Calculated properties

Q: What does r²SCAN give for MgAu2SiTe4 (space group I-42m) (remark: doubtful: the gap is so narrow that the bands may be inverted)?
A: The electron effective mass m* is 0.04 m0.

Task: estimate the r2SCAN+D3(BJ) result for GaAlBAs₃ (space group P3m1, trigonal) (P = 5 GPa).
Answer: atomic volume 18.6 Å^3/atom

Q: What does DFT-LDA give for Hf₂Zr₂Se₃S₂Te₃ (space group Pm, monoclinic)?
A: The atomic volume is 25.0 Å^3/atom.

Task: estimate the DFT-LDA result for Mn₂Pt₃Cu (space group P4/mmm, tetragonal) (remark: doubtful: it includes the strain energy of another functional's geometry).
Answer: heat of formation -0.20 eV per atom

Task: estimate the r²SCAN result for SnGeS₂Se₂ (space group C2, monoclinic) (remark: doubtful: it includes the strain energy of another functional's geometry).
Answer: heat of formation -0.10 eV per atom

Q: What does PBEsol+U give for Ba₂IrPdO₆ (space group Fm3̄m, cubic) (remark: not the ground state)?
A: The computed Eg is 0.00 eV.

Task: estimate the GGA-PBEsol result for ScGaSb₂S₆ (space group Pm, monoclinic).
Answer: heat of formation -0.75 eV per atom

Task: estimate the GGA-PBEsol result for In2PdNi (space group P4/mmm).
Answer: min. optical phonon freq. at Γ (imag. as negative) 46.71 cm⁻¹

Q: What does r²SCAN give for Nb₈Pd (space group I4/mmm, tetragonal)?
A: The lattice constant a is 9.736 angstrom, the lattice constant c is 3.356 angstrom, the theoretical density is 8.870 g/cc and the mean distance to the closest neighbouring atom is 2.830 angstrom.

Task: estimate the DFT-LDA result for TaW₄ (space group R3̄m, rhombohedral) ((112̄0)-plane biaxial strain: +2%, cell clamped out of plane).
Answer: electronic DOS in a window of about ±0.2 eV centered on the Fermi energy 0.405 states/eV per atom

Q: What does HSE12 give for InNbO₃ (space group R3m, rhombohedral)?
A: The computed minimum direct band gap is 1.975 eV.

Task: estimate the r2SCAN+D4 result for Cd₄Br₅Cl₃ (space group Pm, monoclinic).
Answer: reciprocal of the direction-averaged inverse hole effective mass 1.601 m0 and formation energy referenced to the R3̄m phases of CdBr₂ and CdCl₂ 3.282 meV/atom